## monoclinic zirconium dioxide [No. 14], chlorine dopant on an oxygen site adjacent to an oxygen vacancy, charge +2, spin 1/2, on the O site with 3 Zr at a mean 2.09 Å and the O site with 3 Zr at a mean 2.09 Å, about C1 symmetry, nucleus: Zr with 6 O at 2.03 to 2.29 Å and 1 Cl at 2.55 Å, 6.07 Å from the atom with the most spin
HSE results
remark: hardly checked against measurements for such a metal; much of the isotropic part may be the PAW potential's error; the isotropic part is numerically unsure by about 3 MHz; the orbital term is left out, and may be large; the isotropic part lacks core polarization
principal ⁹¹Zr hyperfine value (smallest in size): -10.2 MHz
principal ⁹¹Zr hyperfine value (middle in size): -10.4 MHz
principal ⁹¹Zr hyperfine value (largest in size): -15.0 MHz